DFT results

compound, system, functional, remark, log10(R_Mo(110)/R_Al2O3) for uptake at 150 °C, log10(R_Mo(110)/R_Al2O3) for uptake at 250 °C, log10(R_Mo(110)/R_Al2O3) for uptake at 350 °C
bare Mo(110) vs. a-Al2O3 (7.2 OH/nm²), "initial uptake of trimethylgallium with no inhibitor, 10 Pa precursor partial pressure", transition-state theory on rev-vdW-DF2//r²SCAN+rVV10 (no better than guessing on published processes), "this method missed its lab check on sticking probabilities; first steps on ideal surfaces, not a film's selectivity; one patch of a glass that a learned potential made; the slab has a lower form; this approach missed its lab check on selectivity; uptake on Mo(110) may be too high", 0.0, 0.0, 0.3